Computed values

We ran binary-encounter-Bethe (BEB) theory on Hartree-Fock orbitals with an ωB97M-V threshold on gaseous CrCp(OH) (name: (cyclopentadienyl)(hydroxo)chromium) (remark: not checked against measurements) and found that its peak value of the total electron ionisation cross-section Q_ion is 15.6 Å² and its E(σ_max) for electron-impact ionization is 80 eV.
We ran RPBE//r2SCAN+rVV10 on the etch step *NH2 + *NH → *N + NH3(g) (NH3 forming from NH2 and a neighbouring NH; once the site has reacted with 3 HCl) on bare (001) surface of β-Mo2N (1.44 nm² slab cell) (remark: not checked against measurements; its electronic state is in doubt; r2SCAN+rVV10's magnetism here may be an artefact; the initial surface may have a lower form; the surface is metastable, as it has a lower form) and found that its activation energy is 1.62 eV and its backward barrier from the adsorbed product state is 1.56 eV.
When a substitutional O impurity at the N site next to a substitutional Sc impurity at the Al site in wurtzite AlN (P6_3mc, #186) (most stable geometry for each charge state) is calculated with HSE06 (remark: not checked against measurements), the Ω_rel for q = +1 with EF at the valence-band maximum is 5.5 Å^3, the relaxation volume in charge state +1 with the Fermi level at the conduction band minimum is 12.5 Å^3, the ∂E^f/∂ε_biax, (001) plane, tensile ε > 0, q = +1, EF = VBM is -69 meV/%, the strain derivative of the defect formation energy for uniaxial stress along [100] (tensile strain positive), charge state +1, EF at the VBM, minimum over defect orientations is -34 meV/% and the upper limit over orientations of the formation energy vs. tensile strain slope, uniaxial stress along [100], charge +1, Fermi energy at the valence band edge is -5 meV/%.
We ran optB88-vdW//rev-vdW-DF2 on AlI3 adsorbed on Al/Ni-terminated NiAl(110) precovered with 2.4 acac per nm² (1.64 nm² cell, acac: acetylacetonate) (remark: the same calculation in rev-vdW-DF2 missed its lab check on clean surfaces; it may split as it lands) and found that its chemisorption or physisorption energy (negative if bound) is -1.60 eV.
When an F atom (bonded to 2 Hf of the surface) of reacted hexafluorobutadiene (split into C4F5 (on O) and F (on Hf)) on aminated m-HfO2(001) with 3.8 bridging NH2/nm² and 3.8 bridging OH/nm² (0.95 nm⁻² coverage) is calculated with r2SCAN on r2SCAN+rVV10 geometries (remark: the surface is metastable, as it has a lower form; other products may be lower), the F Bader charge (ground state) is -0.78 e, the final-state partial charge on F from Bader analysis, including the charge of the core hole is -0.03 e and the Bader electrons gained by the adsorbate upon core-hole creation (overestimates the charge transfer) is 0.16.
When an O atom (bonded to 4 In; 2.32 Å from the defect) at an O vacancy holding one H (charge +1; as H on metal; the missing O was bonded to 4 In; nearest metals In at 2.1 Å, In at 2.3 Å, In at 2.3 Å, In at 2.5 Å and In at 3.1 Å) in amorphous In-Ga-Zn oxide (In:Ga:Zn = 3:1:1) is calculated with r2SCAN (remark: such values missed their lab check; a learned potential made the glass), the ¹⁷O quadrupolar coupling constant C_Q is 1.48 MHz and the quadrupolar asymmetry is 0.48.
We ran transition-state theory with Eckart tunneling on ωB97M-V//ωB97X-D3(BJ) on the SiCl(CH2)(CH3)2 + H2O abstraction channel of the gas-phase SiCl(CH3)3 + OH reaction and found that its base-10 logarithm of the high-pressure-limit probability of reaction per collision at 100 °C is -3.6, its base-10 logarithm of the high-pressure-limit probability of reaction per collision at 200 °C is -3.6, its base-10 logarithm of the high-pressure-limit probability of reaction per collision at 300 °C is -3.5 and its base-10 logarithm of the high-pressure-limit probability of reaction per collision at 400 °C is -3.5.
We ran r2SCAN+rVV10 on the band of the umbrella of CH3 bonded to three Ru (3 modes per cell) at the reacting site after the step AlMe2* → AlMe* + Me* (earlier: AlMe3 monomer dissociates at its bond to Me) on bare Ru(0001) surface (1.0 nm² per periodic cell) (remark: such values missed their lab check in r2SCAN+rVV10; one Me had left the Al atom beforehand, which the equation doesn't show; the product may have lower forms) and found that its lowest harmonic frequency in the band is 1172 cm-1 and its harmonic frequency ω of the band's highest-frequency mode is 1179 cm-1.
We ran r2SCAN+rVV10 on rev-vdW-DF2 geometries on an ordered monolayer of the thiol C12H10S (R-SH → RS* + ½ H2, R = biphenyl-4-yl) on pristine Ni(111) (3.21 × 10¹⁴ molecules/cm², 1 per cell) (remark: not checked against measurements) and found that its reaction energy per molecule relative to the uncoated surface and gas-phase molecules (negative = favorable) is -2.53 eV and its work function of the bare surface is 5.01 eV.
We ran harmonic transition-state theory on rev-vdW-DF2 on the reaction Ti(N(CH3)2)2Cl2* → Ti(CH3NCH2)(N(CH3)2)Cl2* + H* on Si-terminated C54-TiSi2(111) precovered with 8.8 Cl per nm² (1.36 nm² cell) (remark: this method missed its lab check on clean surfaces' barriers; the surface itself rearranges; the layer rearranges into a lower form than its reference; the barrier may be too high, as the path starts above the reactants' lowest state; counts from the reactant's rearranged layer; the top may be too high, as its layer is in a higher form than the reactant's; the search may have missed a lower arrangement of the layer; may include a further rebuilding of the surface; may be too fast, as any rise to the separated fragments isn't counted) and found that its log10 of the forward rate constant in s⁻¹ at 200 °C is -1.9, its log10 of the forward rate constant in s⁻¹ at 300 °C is 0.5 and its log10 of the forward rate constant in s⁻¹ at 400 °C is 2.3.
We ran HSE06 ΔSCF on r2SCAN geometries on the O atom (of those within 4 Å) whose 1s level changes most at an O vacancy holding one H (charge +1) in glassy Ga2O3 (remark: not checked against measurements; a learned potential made the glass; without the cell's charged background, about 0.2 eV higher per unit of positive charge; some sites include a lasting rearrangement of the glass) and found that its site-averaged O 1s CLS (24 sites, site BE minus mean O BE in the defect-free film) is 0.41 eV, its O 1s chemical shift with respect to the average O 1s binding energy in the defect-free film, lowest of 24 sites is -1.06 eV and its O 1s binding energy minus its mean over O atoms in the defect-free film, highest of 24 sites is 1.24 eV.
We ran rev-vdW-DF2 on one calcium atom on an unsupported 1H-phase NbS2 monolayer with one sulfur vacancy on the upper side (at its adsorption site for approach from above) (remark: the same calculation in r2SCAN+rVV10 missed its lab check) and found that its z coordinate relative to the sheet's mid-plane is 2.99 Å.
When one Al atom adsorbed on the Pt(111) slab with an applied equibiaxial tensile strain of 3% is calculated with transition-state theory on PBEsol (remark: not checked against measurements), the hopping rate per path in the easiest direction at 25 °C is 1.3e+08 s⁻¹, the hopping rate per path in the easiest direction at 100 °C is 1.1e+09 s⁻¹, the hopping rate per path in the easiest direction at 250 °C is 1.2e+10 s⁻¹ and the hopping rate per path in the easiest direction at 400 °C is 4.8e+10 s⁻¹.
When an O atom (bonded to C, and to Zn of the surface; O-C 1.17 Å, O-surface Zn 2.27 Å) of intact adsorbed Mo(CO)6 on hydroxylated wurtzite ZnO(0001), with 5.6 bridging OH per nm² (coverage 0.92 per nm²) is calculated with PBEsol ΔSCF on r2SCAN+rVV10 geometries (remark: not checked against measurements; the slab has an unscreened polarization field; a bond of the surface opens), the ΔEB(O 1s) vs. O bonded to C in gas-phase molybdenum hexacarbonyl is -3.65 eV.
When Ta at the Σ9 (221)[1-10] symmetric tilt grain boundary in fcc Ir (substituting for Ir, 4.51 solute atoms per nm²) is calculated with PBEsol + Landauer transport (remark: the same calculation in r2SCAN missed its lab check on pure metals' clean boundaries; may not be converged), the excess specific resistance relative to the clean boundary is 0.277 fΩ m², the resistance-area product is 0.888 fΩ m², the mean electron reflectance is 63.7 % and the Landauer G/A is 0.7172 ×10¹⁵ S/m².
We ran PBE0-D3(BJ)//ωB97X-D3(BJ) on the gas-phase ion-pair formation e⁻ + GaCl(NMe2) → GaCl⁻ + NMe2⁺ (rearranged) + e⁻ (remark: not checked against measurements) and found that its thermochemical reaction threshold ΔE(0 K) is 6.43 eV.